Simulation summary

[r2SCAN+rVV10] HF-exposed fluorinated α-Al₂O₃(0001) (starting surface 15.3 bridging F/nm², HF uptake 5.8 per nm²), lateral cell area of 1.37 nm² (remark: a rebuilt layer, which a real surface needn't reach): mean Bader charge (added F bonded to 1 Al) = -0.84 e, mean F-Al bond length (added F bonded to 1 Al) = 1.722 Å
[DFT-PBEsol] α-cristobalite SiO2(101) with 4.9 single silanols per nm², band of the symmetric Si-C stretch of CH3 bonded to Si (mixed with the symmetric Si-O stretch of O bonded to two Si; one mode per cell) at the reacting site before the step O-SiMe3* + MgCp2 → O-Mg(C5H5)* + Si(C5H5)Me3 (earlier: SiMe3(NMe2) binds at O-H and loses NMe2 as HNMe2), 1.6 nm² cell (remark: such values missed their lab check in r2SCAN+rVV10; less sure, as it couples to atoms that were held): harmonic wavenumber = 586 cm-1
[PBEsol ΔSCF on r2SCAN+rVV10 geometries] hydroxylated wurtzite ZnO(0001) surface with 5.6 OH per nm² in bridge sites, C atom (in C4H10AlO; bonded to 3 H and Al) of the adsorbed product of the step O-H* + AlMe2(OiPr) → O-AlMe(OiPr)* + CH4, coverage = 0.92/nm2 (remark: its lab check passed, but had no case like this; the slab has an unscreened polarization field; the slab's own field lowers the top's lines by roughly 0.2 eV against the substrate's; the product may have lower forms): core-level C 1s binding energy (from the vacuum level of the adsorbate-free surface, calibrated to one measured line) = 286.82 eV
[DFT-PBEsol] orthorhombic ZrSi₂ in No. 63, C49 structure, axes c < a < b, in tension along [001], other stresses relaxed (remark: past the first instability in r2SCAN): true tensile stress (at 10% tensile strain) = 17.5 GPa, true tensile stress (at 12.5% tensile strain) = 20.0 GPa, true tensile stress (at 15% tensile strain) = 22.5 GPa, true tensile stress (at 17.5% tensile strain) = 24.7 GPa, true tensile stress (at 20% tensile strain) = 25.9 GPa, true tensile stress (at 22.5% tensile strain) = 25.2 GPa
[PBE0-D3(BJ) on r2SCAN+rVV10 geometries] amorphous GeSe2, one CO molecule, at one cell's lowest site, centred 3.63 Å from the nearest atom of the undisturbed glass, closest contact C to Se 3.45 Å (remark: not checked against measurements; a learned potential made the glass): solution energy (from the free gas, negative if bound) = -0.30 eV
[r2SCAN+rVV10 on r2SCAN geometries] Mn_i in amorphous Al₂O₃, ground-state site in each structural model, averaged over models (remark: not checked against measurements; a learned potential made the glass; an electronic state is unsure; charge or spin leaves the guest in some cells): transition level above valence band (+1/0) = 3.54 eV
[DFT (r2SCAN)] AlP in F-43m, in tension along [110], other stresses relaxed: distance between the Al-P neighbours that the load stretches most (at 0% tensile strain) = 2.370 Å, distance between the Al-P neighbours that the load stretches most (at 1% tensile strain) = 2.378 Å, distance between the Al-P neighbours that the load stretches most (at 2.5% tensile strain) = 2.390 Å, distance between the Al-P neighbours that the load stretches most (at 5% tensile strain) = 2.411 Å, distance between the Al-P neighbours that the load stretches most (at 7.5% tensile strain) = 2.433 Å, distance between the Al-P neighbours that the load stretches most (at 10% tensile strain) = 2.457 Å
[binary-encounter-Bethe (BEB) theory on G0W0 levels//ωB97X-D3(BJ)] gaseous FeBr2(CO), name: dibromo(carbonyl)iron (remark: not checked against measurements): total electron-impact ionization cross section at 100 eV = 14.1 Å², total electron-impact ionization cross section at 200 eV = 11.4 Å², total electron-impact ionization cross section at 500 eV = 6.92 Å², total electron-impact ionization cross section at 1000 eV = 4.27 Å²
[r2SCAN+rVV10 on r2SCAN geometries] additional Ru atom in porous low-k organosilicate (SiCOH) containing two CH3 groups for every three Si, in charge state 0, mean value across supercells (remark: not checked against measurements; the glass is a bond-switching model; an electronic state is unsure; a saddle is unconfirmed; a lower path may be missing): barrier to migrate 10 Å from its lowest site = 2.27 eV
[HSE06 on r2SCAN geometries] a-InGaZnO (In:Ga:Zn = 3:1:1), Zn atom (bonded to 4 O; 3.91 Å from the defect) at interstitial H (charge -1; as H on metal; nearest metals In at 1.9 Å, In at 2.2 Å, Ga at 2.8 Å, Zn at 2.9 Å and In at 2.9 Å) (remark: such values missed their lab check; a learned potential made the glass; usually not the lowest form at this charge): quadrupole coupling C_Q of ⁶⁷Zn = 29.7 MHz
[HSE06 on r2SCAN+rVV10 geometries] tetragonal ZrO₂:Ca,Ta (P42/nmc, 6.25% Ca and 12.5% Ta relative to all cations), fully relaxed, single Zr₂₆Ta₄Ca₂O₆₄ SQS (remark: not checked against measurements): highest filled level relative to the polar Pca21 phase's (aligned at the anions) = -0.09 eV, lowest empty level relative to the polar Pca21 phase's (aligned at the anions) = 0.02 eV
[LAK on r2SCAN geometries] a-InGaZnO₄ (cooling rate 270 K/ps), Zn atom (with a share of the trapped electrons; neighbours O at 1.98, 2.17 and 2.20 Å; nearest metal In at 2.58 Å; 1.57 Å from the defect) at an O vacancy with one H 3.0 Å away (charge -1; as H on metal; the missing O was bonded to 1 In, 1 Ga and 1 Zn; the metals nearest to the vacant site are Zn at 1.6 Å, In at 2.0 Å, Ga at 2.5 Å, Zn at 3.1 Å and Zn at 3.5 Å) (remark: such values missed their lab check; a learned potential made the glass; it may ionize in a larger cell; metals trap two of the electrons, and in HSE06 such forms are almost never as stable as charge +1; includes a lasting rearrangement of the glass): quadrupole coupling C_Q of ⁶⁷Zn = -26.4 MHz, field-gradient asymmetry η = 0.52
[ωB97M-V/SMD//B3LYP-D4] second transition state in the aqueous cleavage of the Si-N bond of Si(SiH3)3-NHSiH3 (a cluster model of silicon-rich nitride) by F⁻, 3 further explicit waters, etchant at 1 mol/L, associative path; at this point: H transfer: Si-N Wiberg bond order (bond to the leaving group) = 0.47, intrinsic atomic orbital charge on the central Si = 0.52 e, intrinsic atomic orbital charge on the leaving N = -1.05 e
[RPBE//rev-vdW-DF2] Cu(P(CH3)3)(acac) adsorbed on Al-terminated θ-CuAl2(001) precovered with 5.5 C2H5 per nm², 1.83 nm² cell, acac: acetylacetonate (remark: the same calculation in rev-vdW-DF2 missed its lab check on clean surfaces; the surface itself rearranges; an adsorbed state may be short-lived; it may split as it lands): adsorption energy (negative if bound) = 0.45 eV
[r2SCAN+rVV10] zero-bias junction of FE Hf₀.₅Zr₀.₅O₂(001) (Pca2_1) with Ti-terminated TiN(111) on both sides, 8 cation planes thick, ordered alloy, rock-salt TiN strained to fit the film, abrupt single-domain model, polarization counted from cubic fluorite, with W in place of all the outermost cations and 1 O added for each outermost cation at its top interface, polarized toward the top interface (remark: not checked against measurements): out-of-plane polarization in the film's middle as a share of the bulk's = 119 %
[hybrid DFT (HSE06)] monoclinic HfO₂ in No. 14, Ti_Hf–Y_Hf complex, charge 0, spin 1/2, about C1 symmetry, nucleus: Ti with 6 O at 1.84 to 2.15 Å, part of the defect, 2.79 Å from the atom with the most spin (remark: a lower, rearranged state exists): net spin on the atom (in its Voronoi cell) = -0.022 electrons, net s spin on the atom (in its PAW sphere) = -0.001 electrons, net p spin on the atom (in its PAW sphere) = -0.002 electrons, net d spin on the atom (in its PAW sphere) = -0.021 electrons
[DFT (r2SCAN)] H diffusion along the (21-31) twin boundary in hcp Ru (remark: this method missed its lab check): migration barrier of the interstitial H (along [-12-1-3]) = 0.20 eV, migration barrier of the interstitial H (in the plane, perpendicular to [-12-1-3]) = 0.69 eV
[RPBE//rev-vdW-DF2] surface reaction CH₃CH₂OH* → CH₃CH₂O* + H* on the (111) face of iridium at an initial methylcyclopentadienyl (MeCp) coverage of 1.9 nm⁻², simulation cell of 1.61 nm² in the surface plane (remark: not checked against measurements): reaction energy (each species adsorbed separately) = 0.16 eV
[HISS] O added to a regular Ge-Ge bond near the nitridated GeO₂/Ge(001) interface, 1.1 Å from interface 2 on the Ge side (remark: one site in one model; its rebonding leaves an atom further out short of a bond; not checked against measurements): binding energy (positive if bound) relative to a free O atom (charge +2 before and after) = 5.02 eV, binding energy (positive if bound) relative to a free O atom (charge +1 before and after) = 4.78 eV
[r2SCAN ΔSCF] hexagonal La2O3 in P-3m1, Sr on La's site next to Y on La's site, charge -1, atom: O with 1 Y at 2.22 Å, 2 La at 2.33 to 2.42 Å and 1 Sr at 2.45 Å, 2.2 Å from the defect (remark: such values missed their lab check): core-level O 1s binding-energy shift (relative to the same site in the perfect crystal) = -0.26 eV, core-level O 1s binding-energy shift (relative to the mean over O's sites in the perfect crystal) = -0.13 eV, initial-state part of the O 1s shift (relative to the same site in the perfect crystal) = -0.37 eV, final-state (screening) part of the O 1s shift (relative to the same site in the perfect crystal) = 0.11 eV
[r2SCAN+rVV10] a 2-atom Pd cluster on bare TiC(100), lowest form found, unreacted with the surface (remark: this method missed its lab check; this method wrongly makes the bulk metal magnetic): energy per atom relative to the bulk metal = 0.70 eV
[PBEsol + harmonic transition-state theory on rescaled r2SCAN geometries and vibrations] hexagonal NbB₂ in No. 191, hydrogen interstitial migration, without tunneling correction, along the fastest diffusion direction, parallel to the (001) plane, p(H₂) = 1 bar, dilute-solution approximation, compound formation ignored (remark: not checked against measurements; the real crystal is probably full of vacancies, unlike this ideal one): log10 of the permeability in atoms/(m s) (100 °C) = -15.7, log10 of the permeability in atoms/(m s) (400 °C) = -0.3, log10 of the permeability in atoms/(m s) (800 °C) = 6.9
[rev-vdW-DF2] Sb in place of one Ni atom 0.1 Å below the Ni/Si-terminated NiSi(010) surface, axes b < a < c, Sb relaxes off the site (remark: this method missed its lab check on pure metals): substitution energy (Sb taken from gaseous SbH3 minus 3/2 H2, Ni returned to ferromagnetic solid Ni) = -1.27 eV, segregation energy (from the like site 5.0 Å deep, negative if this site is favored) = -4.35 eV
[HISS] an O vacancy with added N near the interface of amorphous Al2O3 on ZnO(11-20), 0.5 Å into the ZnO from interface 1 (remark: one site in one model; a metastable level in HSE06; the defect moves or rebonds away from this site; an unsure charge correction; its depth differs with its charge; the same calculation in HSE06 missed its lab check): transition level above valence band of ZnO (+5/+4) = 1.37 eV